DFT results

Calculations on Pt substituting for Ag in Ti2Pd3Ag (space group P4mm) (1 in 4) with DFT (r2SCAN) yield a DOS near E_F (about ±0.4 eV) of 0.497 states/eV per atom.

Calculations on Sc3Sb2Te (space group C2/c) with DFT-PBEsol yield a formation energy from the elements of -1.1 eV atom⁻¹.

Calculations on ScY2Mg (space group P4mm, #99) with hybrid DFT (HSE06) yield a calculated energy gap of 0.0 eV.

With r²SCAN+rVV10, we obtain for the (10-10) surface plane of Ni2ZrSi (space group P63/mmc, #194) (film thickness 3.4 Å) a DOS near E_F (about ±0.2 eV) of 0.702 states/eV per atom.

With hybrid DFT (HSE06), we obtain for Mo3Se3STe2 (space group Cm, #8) a calculated energy gap of 1.2 eV.

Calculations on the neutral gallium vacancy (next to 3 P and 1 Sb) in Ga3In2PSb4 (space group Cm, #8) (pure-element reservoirs, 30-atom supercell) with DFT (LDA) (remark: doubtful: it includes the strain energy of another functional's geometry) yield an E_form of 2.4 eV.

With DFT-PBEsol, we obtain for germanium replacing silicon in Fe2UCSi (space group Cmcm, #63) (16.7% Ge doping) a DOS near E_F (about ±0.4 eV) of 1.329 states/eV per atom, a near-E_F spin polarization of 18.40 %, a net spin magnetisation per cell of 4.776 μ_B and a maximum local spin moment of 0.724 μ_B.

Calculations on TiZr2GeO8 (space group Cmmm, #65) with hybrid DFT (HSE06) yield a calculated max. energy gap near E_F of 3.343 eV and a calculated energy separation between the highest filled and lowest empty states of 3.343 eV.

Calculations on Al substituting for Cu in CuPbF6 (space group P-1) (1 in 4) with DFT (r2SCAN) yield a cell length a of 5.116 Å, a unit-cell parameter b of 5.141 Å, a length of lattice vector c of 5.551 Å, an average distance from the dopant site to its 6 nearest neighbors of 1.818 Å and a ΔV_atom/V_atom of 0.234 %.

Calculations on a freestanding sheet of Sn2O3 (space group C2/m, #12) (2-layer) with DFT (LDA) yield an effective mass of electrons of 0.50 mₑ.

Calculations on the (1 0 0) surface plane of BZrN2Cl (space group I-4m2, #119) (film thickness 3.9 Å) with DFT (LDA) yield a calculated lowest direct band-gap energy E_dir of 2.764 eV.

With hybrid DFT (HSE06), we obtain for a neutral Mo-on-V antisite in VMo4Ge3 (space group C2/c) (32-atom cell) a DOS near E_F (about ±0.4 eV) of 0.434 states/eV per atom.

With rVV10, we obtain for a freestanding sheet of WO2Cl2 (space group Cc, #9) (number of layers: 1) (remark: doubtful) a hole effective mass (harmonic mean over directions) of 1.625 mₑ.

With DFT-PBEsol, we obtain for the neutral nickel vacancy in Cu2NiCo (space group P3m1, #156) (36-atom host supercell) (remark: doubtful) a net spin magnetisation per cell of 19.65 μ_B.

With DFT-PBEsol, we obtain for BiCsSTe (space group R3m, #160) a formation energy from the elements of -0.7 eV atom⁻¹.

Calculations on Sc4Hf5ZrCo4 (space group P1) with WC yield a calculated energy gap of 0.0 eV.

With hybrid DFT (HSE06), we obtain for the (11-20) surface plane of ZnCdBa2O2S2 (space group P3m1, #156) (film thickness 10.2 Å) a calculated energy gap of 3.4 eV.

Calculations on a neutral nitrogen self-interstitial in ordered In0.6Ga0.4N (space group Cm, #8) (pure-element reservoirs, 30-atom supercell) with DFT-PBEsol yield an E_form of 2.9 eV.

With DFT-PBEsol, we obtain for Y2LuScO6 (space group P-6m2) an effective mass of electrons of 0.93 mₑ.

Calculations on the neutral palladium vacancy (next to 4 Mg, 6 Pd and 4 Sc) in Pd3Sc2Mg (space group P4/mmm, #123) (pure-element reservoirs, 24-atom supercell) with hybrid DFT (HSE06) (remark: doubtful: it includes the strain energy of another functional's geometry) yield an E_form of 2.2 eV.

Calculations on Sn2ZnMgAs4 (space group I-4, #82) with WC yield a calculated energy separation between the highest filled and lowest empty states of 0.078 eV.

With N12-SX, we obtain for the (0 1 0) surface plane of Al2Ga3P2Sb3 (space group Cm, #8) (film thickness 6.2 Å) an electron affinity χ of 4.6 eV.

Calculations on In4Ca2SrO9 (space group R32, #155) with hybrid DFT (HSE06) (remark: doubtful: the cell and its end members may not have kept one structure) yield an energy relative to the composition-weighted average of Sr3In4O9 and Ca3In4O9 in their R32 forms of -2.556 meV atom⁻¹.

With DFT-PBEsol, we obtain for AlCo4RuSi4 (space group Amm2, #38) a mean Si–neighbor distance (8 nearest neighbors) of 2.424 Å.

With WC, we obtain for the neutral chlorine vacancy in VInCsCl6 (space group P312, #149) (27-atom host supercell) (remark: not the ground state) a net spin magnetisation per cell of 8 μ_B and a maximum local spin moment of 2.385 μ_B.

Calculations on the (0 0 1) surface plane of Zn5FeSc6 (space group Immm, #71) (film thickness 13.7 Å) with DFT-PBEsol yield a workfunction of 3.8 eV.

With HSEsol, we obtain for the (1 1 0) surface plane of CuIr8 (space group I4/mmm, #139) (film thickness 11.4 Å) a calculated energy gap of 0.0 eV.

Calculations on a neutral O interstitial in NbTi3O8 (space group C2/m) (36-atom cell) with DFT (r2SCAN) yield a DOS near E_F (about ±0.4 eV) of 0.316 states/eV per atom.

Calculations on Ag2GaBS4 (space group I-4) with r²SCAN+rVV10 yield a mean atomic volume of 19 A^3/atom.

With LAK, we obtain for SnSr2S3 (space group C2/c, #15) a median optical transition energy of 5.069 eV.

Calculations on ordered Ta0.5Nb1.5C (space group Pmc21, #26) with DFT (r2SCAN) yield a mean Ta–neighbor distance (3 nearest neighbors) of 2.191 Å.

Calculations on Al2Pd3Ca (space group P6/mmm, #191) with DFT-PBEsol yield a mean atomic volume of 17 A^3/atom.